Computed values

1. Mo3Pd (space group Pm-3n, #223), in the Nb3Pd lattice: GGA-PBEsol calculated band gap 0.00 eV
2. InBi (space group F-43m, #216): PBEsol+D3(BJ) density of states within about 0.2 eV of the Fermi level 0.078 states/eV per atom
3. LaPdAs (space group I41md, #109): AM05+SOC density of states within about 0.2 eV of the Fermi level 0.493 states/eV per atom
4. Ag2Sn3 (space group P-3m1, #164): AM05 energy of formation 0.05 eV/atom
5. NiAgCu3 (space group Imm2), -3% biaxial strain in the (001) plane: GGA-PBEsol density of states within about 0.2 eV of the Fermi level 0.478 states/eV per atom, energy relative to the unstrained cell 11.83 meV/atom, mean in-plane stress, positive in tension -4.851 GPa
6. NiTe (space group R-3m, #166), -1% [1-100] uniaxial strain: HSE06+D3(BJ) density of states within about 0.2 eV of the Fermi level 0.470 states/eV per atom, mean Fermi velocity 7.246 10⁵ m/s, energy relative to the unstrained cell 0.070 meV/atom, uniaxial stress, positive in tension -0.322 GPa
7. AgZrPd2 (space group P4/mmm, #123): SevenNet-l3i5 (machine-learned potential) (remark: without LO-TO splitting) top optical phonon 155 cm-1
8. HgTe (space group Pnma, #62): PET-OMat-S+D3(BJ) (machine-learned potential) energy of formation -0.07 eV/atom; vs measured: HgTe (F-43m): formation enthalpy -33.9 kJ/mol (298 K)
9. Ru2FePd5 (space group I4/mmm): BEEF-vdW (remark: not the ground state) net moment 0.48 μB/atom
10. zinc blende MgTe, +2% [001] uniaxial strain: r²SCAN density 3.718 g/cm³, mean distance to the nearest neighbour 2.804 Å, shortest distance from Mg to its first shell of neighbours 2.804 Å, longest distance from Mg to its first shell of neighbours 2.804 Å, mean transverse strain -0.782 %; vs measured: unstrained MgTe (wurtzite, P63mc): density 3.85 g/cm³
11. AgAu2TeSe3I (space group Cm, #8), +3% [001] uniaxial strain: GGA-PBEsol volume 27.1 Å³/atom
12. Rb2GeAs2 (space group Ibam, #72): r²SCAN energy of formation -0.53 eV/atom